Calculated properties

| compound | symmetry | case | theory | remark | result |
|---|---|---|---|---|---|
| hexagonal Ga₂CuAuO₄(112̄0) slab | P6̄m2 | 4.5 Å thick | r²SCAN | - | ionization potential 4.88 eV |
| monoclinic ZnHg₆Se₃Te₄ | Cm | neutral missing Te atom (site 1 of 4), 42-atom supercell, referenced to the pure elements | r²SCAN | doubtful: it includes the strain energy of another functional's geometry | defect formation energy 1.63 eV |
| CuAuIn | Imma | - | PET-OMat-S (machine-learned potential) | - | volume 19.7 Å³ per atom |
| monoclinic Bi₂Se₃O₁₀ | C2/c | Te at the Bi position, sublattice concentration 1/4 | B3PW91 | - | computed widest gap near the Fermi level 2.553 eV; computed gap between filled and empty levels 2.553 eV; net spin moment of the cell 1 μB; largest spin moment on one atom 0.443 μB |
| trigonal Al₂Cu₄Ti₃ | P3̄m1 | - | r²SCAN | - | net moment 0.20 μB per atom |
| Zr3Ag5 | P4/mmm | (110) surface, 4.7 Å film | r²SCAN | - | mean distance to the nearest neighbour 2.834 Å; distance between the film's outermost nuclei 2.651 Å; shortest distance between two atoms 2.802 Å |
| cubic CuBC₄N₄ (copper(I) tetracyanoborate) | P4̄3m | Zn at the C position, sublattice concentration 1/16 | GGA-PBEsol | - | computed gap between filled and empty levels 0.951 eV |
| ZrFe | Pm-3m | neutral Fe vacancy, 32-atom cell, Zr-rich | GGA-PBEsol | doubtful: the cells may be in different spin or electronic states, so their differences needn't come from the stated change | defect formation energy 0.38 eV |
| hexagonal Ir₃HfCa₂ | P6₃/mmc | neutral missing Ca atom, 36-atom supercell, referenced to the pure elements | SevenNet-0 (machine-learned potential) | - | defect formation energy 2.41 eV |
| rhombohedral In₅N₄P | R3m | - | GGA-PBEsol | - | energy of formation 0.06 eV per atom |
| tetragonal K₄Mg₄As₂BiSb | I4mm | - | HSE06 | - | mean electron mass 0.15 electron masses |
| monoclinic AlCsSe₂(001) slab | C2/c | 16.6 Å thick | GGA-PBEsol | - | electron affinity 2.69 eV |
| AuCuSi | F-43m | neutral O interstitial, 24-atom cell, from the pure elements | HSE06 | doubtful: it includes the strain energy of another functional's geometry | defect formation energy -0.83 eV |
| monoclinic CoI₂O₆ | P2₁ | S at the O position (site 1 of 6), sublattice concentration 1/24 | GGA-PBEsol | - | net spin moment of the cell 12 μB; largest spin moment on one atom 2.477 μB |
| orthorhombic Ni₁₂Co₅Fe(100) slab | Cmmm | 10.4 Å thick | HSE06 | doubtful: the cells may be in different spin or electronic states, so their differences needn't come from the stated change | net moment 1.24 μB per atom |
| rhombohedral GaZr₂C | R3m | - | PET-OMat-S (machine-learned potential) | - | bulk modulus 114 GPa |